Computed values

Within HSE06 ΔSCF on r2SCAN geometries, a Ga atom (neighbours O at 1.82, 1.83 and 1.85 Å; H at 1.63 Å; nearest metal Zn at 3.10 Å; 1.63 Å from the defect) at an O vacancy holding one H (charge +1; as H on metal; the missing O was bonded to 1 Ga and 2 Zn; nearest metals Zn at 2.1 Å, Ga at 2.2 Å, Zn at 2.5 Å, Zn at 3.3 Å and Ga at 3.8 Å) in amorphous InGaZnO$_{4}$ with a low mass density of 5.53 g cm⁻³ (remark: not checked against measurements; a learned potential made the glass; includes a lasting rearrangement of the glass; without the cell's charged background, about 0.2 eV higher per unit of positive charge) is found to have a Ga 2p XPS binding energy shift vs. the mean over Ga atoms in the defect-free film of -0.35 eV.